Calculated properties

## TiCl4 adsorbed on GaN(0001), with H on three in four of the top Ga atoms, coverage 0.95 per nm², intact
r²SCAN+rVV10 results
remark: not checked against measurements; the slab has an unscreened polarization field; a bond of the surface opens
binding energy to the surface (negative if bound): -1.90 eV

## adsorbed CF4 on alpha-cristobalite SiO2(101), 4.9 single SiOH/nm², molecular adsorbate, areal density 0.61 nm⁻²
r²SCAN+rVV10 results
remark: this method missed its lab check
binding energy to the surface (negative if bound): -0.25 eV

## ruthenocene on clean Ta(110), molecular adsorbate, areal density 0.81 nm⁻²
rev-vdW-DF2 results
remark: the same calculation in r2SCAN+rVV10 missed its lab check; partly dissociated, with a bond stretched by over 18%
binding energy to the surface (negative if bound): -3.45 eV

## SiMe3Cl adsorbed on Si0.5Ge0.5(100)-(2×1), with one H on each dimer atom, molecular adsorbate, areal density 0.82 nm⁻²
RPA+rSE@PBEsol//r²SCAN+rVV10 results
remark: not checked against measurements; one random arrangement of the alloy
binding energy to the surface (negative if bound): -0.33 eV

## CF on β-Si3N4(0001) with surface coverages of 6.0 NH2/nm² and 6.0 NH/nm², molecular adsorbate, areal density 0.67 nm⁻²
rev-vdW-DF2//r²SCAN+rVV10 results
remark: not checked against measurements; at best metastable, as a reacted form is lower in r2SCAN+rVV10
binding energy to the surface (negative if bound): -1.22 eV

## CO adsorbed at a hydroxylated wurtzite ZnO(0001) surface bearing 5.6 OH in bridging sites per nm², molecular adsorbate, areal density 0.92 nm⁻²
HSE06-D3//r²SCAN+rVV10 results
remark: not checked against measurements; the slab has an unscreened polarization field; a bond of the surface opens
binding energy to the surface (negative if bound): -0.90 eV

## SiF2 adsorbed on bare Co(0001), coverage 1.19 per nm², intact
rev-vdW-DF2 results
remark: the same calculation in r2SCAN+rVV10 missed its lab check
binding energy to the surface (negative if bound): -2.37 eV

## BCl3/InP(110) adsorption system with a bare substrate, molecular adsorbate, areal density 0.68 nm⁻²
HSE06-D3//r²SCAN+rVV10 results
remark: the same calculation in r2SCAN+rVV10 missed its lab check
binding energy to the surface (negative if bound): -1.63 eV

## Ru(tmm)(CO)3 adsorbed on Ru(0001) precovered with 3.1 tmm per nm², 1.59 nm² cell, tmm: trimethylenemethane
optB88-vdW//rev-vdW-DF2 results
remark: the same calculation in rev-vdW-DF2 missed its lab check on clean surfaces
ΔE_ads (negative for stable adsorption): -0.66 eV

## CH3-precovered (5.6 nm⁻²), Al-terminated RuAl(100) with adsorbed CH4, simulation cell of 1.07 nm² in the surface plane
r²SCAN+rVV10//rev-vdW-DF2 results
remark: the same calculation in rev-vdW-DF2 missed its lab check on clean surfaces
ΔE_ads (negative for stable adsorption): -0.16 eV
change in adsorption energy relative to the clean surface (positive = weaker binding): -0.03 eV

## HCl on Ni-terminated δ-Ni2Si(100), axes b < a < c
optB88-vdW//rev-vdW-DF2 results
remark: the same calculation in rev-vdW-DF2 missed its lab check; some starts fell apart, so it may be short-lived
ΔE_ads (negative for stable adsorption): -0.49 eV

## N2 on O-precovered W(110) (half monolayer, threefold hollows, 2×1 periodicity), molecular adsorbate, areal density 0.88 nm⁻²
r²SCAN+rVV10 results
remark: not checked against measurements
binding energy to the surface (negative if bound): -0.37 eV

## atomic N adsorbed on bare GaAs(110), coverage 0.74 per nm²
r²SCAN+rVV10 results
remark: this method missed its lab check; a bond of the surface opens
binding energy to the surface (negative if bound): -3.24 eV
adsorption energy with respect to 1/2 N2(g): 1.55 eV

## Hf(NMe2)4 adsorbed on fluorinated monoclinic HfO2(-111), with 18.3 F per nm², molecular adsorbate, areal density 0.76 nm⁻²
r²SCAN+rVV10 results
remark: not checked against measurements; the surface is metastable, as it has a lower form; a bond of the surface opens
binding energy to the surface (negative if bound): -2.54 eV

## Rh(C2H4)2(acac)(ads) on Rh(111), acac: acetylacetonate
r²SCAN+rVV10//rev-vdW-DF2 results
remark: the same calculation in rev-vdW-DF2 missed its lab check; the slab's lower magnetic state isn't used
ΔE_ads (negative for stable adsorption): -3.12 eV
formation energy ΔEf with respect to solid rhodium and gaseous CH4, H2O and H2: 8.03 eV

## SiH3F on Ru/Si-terminated RuSi(110) (CsCl prototype)
rev-vdW-DF2 results
remark: this method missed its lab check; some starts fell apart, so it may be short-lived
ΔE_ads (negative for stable adsorption): -1.67 eV
formation energy w.r.t. HF(g) + SiH4(g) + H2(g): -2.77 eV

## adsorbed N2O on 4H-SiC(0001):OH with every surface Si site bearing one OH, molecular adsorbate, areal density 1.02 nm⁻²
HSE06-D3//r²SCAN+rVV10 results
remark: not checked against measurements; an idealized termination
binding energy to the surface (negative if bound): -0.20 eV

## adsorbed Al(CH2CHCH2)I2 on Al/Rh-terminated RhAl(110)
r²SCAN+rVV10//rev-vdW-DF2 results
remark: the same calculation in rev-vdW-DF2 missed its lab check; some starts fell apart, so it may be short-lived
ΔE_ads (negative for stable adsorption): -3.86 eV
formation energy ΔEf with respect to solid aluminum and gaseous CH4, HI and H2: -2.12 eV

## adsorbed CH3CHNCH3 on Al/Ni-terminated NiAl(110)
optB88-vdW//rev-vdW-DF2 results
remark: the same calculation in rev-vdW-DF2 missed its lab check
ΔE_ads (negative for stable adsorption): -1.04 eV
formation energy w.r.t. CH4(g) + NH3(g) + H2(g): 2.37 eV

## CH3F on Ir(111)
r²SCAN+rVV10//rev-vdW-DF2 results
remark: the same calculation in rev-vdW-DF2 missed its lab check
ΔE_ads (negative for stable adsorption): -0.34 eV
formation energy w.r.t. CH4(g) + HF(g) + H2(g): 0.86 eV

## Si(nPr)(OMe)3 adsorbed on Si(100)-(2×1), with one H on each dimer atom, molecular adsorbate, areal density 0.42 nm⁻²
ωB97M-V//r²SCAN+rVV10 results
remark: not checked against measurements
binding energy to the surface (negative if bound): -0.59 eV

## SiCl3N(CH3)2 adsorbed on Si-terminated NiSi2(111)
optB88-vdW//rev-vdW-DF2 results
remark: the same calculation in rev-vdW-DF2 missed its lab check
ΔE_ads (negative for stable adsorption): -0.75 eV
formation energy w.r.t. CH4(g), NH3(g), SiH4(g), HCl(g) and H2(g): -1.97 eV

## SiI3OC(CH3)(CHC(CH3)(O)) adsorbed on Si-terminated CoSi2(111)
rev-vdW-DF2 results
remark: this method missed its lab check; a lower, chelated state may have been missed
ΔE_ads (negative for stable adsorption): -1.40 eV
formation energy w.r.t. CH4(g), H2O(g), SiH4(g), HI(g) and H2(g): 1.51 eV

## SiH4 adsorbate on an AlN(10-10) slab whose top Al each carry one F and whose top N each carry one H, molecular adsorbate, areal density 1.08 nm⁻²
ωB97M-V//r²SCAN+rVV10 results
remark: not checked against measurements
binding energy to the surface (negative if bound): -0.33 eV

## Ru(EtCp)2 adsorbed on bare Cu2O(111), coverage 0.81 per nm², intact
HSE06-D3//r²SCAN+rVV10 results
remark: not checked against measurements; the surface is metastable, as it has a lower form
binding energy to the surface (negative if bound): -1.89 eV

## Mo(PhEt)2 adsorbed on Mo(110) precovered with 4.6 O per nm², 1.75 nm² cell, PhEt: ethylbenzene
rev-vdW-DF2 results
remark: this method missed its lab check on clean surfaces
ΔE_ads (negative for stable adsorption): -1.86 eV
change in adsorption energy relative to the clean surface (positive = weaker binding): 0.34 eV

## C2H6 adsorbed on Si-terminated tetragonal MoSi2(112)
r²SCAN+rVV10//rev-vdW-DF2 results
remark: the same calculation in rev-vdW-DF2 missed its lab check
ΔE_ads (negative for stable adsorption): -0.24 eV
E_f (vs. CH4(g), H2(g)): 0.56 eV

## octafluorocyclobutane adsorbed on fluorinated α-Al2O3(0001), with 15.3 bridging F per nm², molecular adsorbate, areal density 0.73 nm⁻²
rev-vdW-DF2//r²SCAN+rVV10 results
remark: not checked against measurements
binding energy to the surface (negative if bound): -0.23 eV

## BCl3 adsorbed on Ge(100)-(2×1), with one Cl on each dimer atom, coverage 0.78 per nm², intact
rev-vdW-DF2//r²SCAN+rVV10 results
remark: not checked against measurements
binding energy to the surface (negative if bound): -0.22 eV

## GaMe3 adsorbed on bare cubic TaN(100), distorted, molecular adsorbate, areal density 0.65 nm⁻²
r²SCAN+rVV10 results
remark: this method missed its lab check; the thin slab distorts; the surface is metastable, as it has a lower form
binding energy to the surface (negative if bound): -1.76 eV

## SiCl4 adsorbed on the clean α-MoO3(010) surface, molecular adsorbate, areal density 0.77 nm⁻²
RPBE-D3//r²SCAN+rVV10 results
remark: not checked against measurements
binding energy to the surface (negative if bound): -0.31 eV

## NbI5 adsorbed on Si-terminated NbSi2(10-12)
optB88-vdW//rev-vdW-DF2 results
remark: the same calculation in rev-vdW-DF2 missed its lab check; some starts fell apart, so it may be short-lived
ΔE_ads (negative for stable adsorption): -3.32 eV
E_form (ref. Nb(s), HI(g), H2(g)): -6.94 eV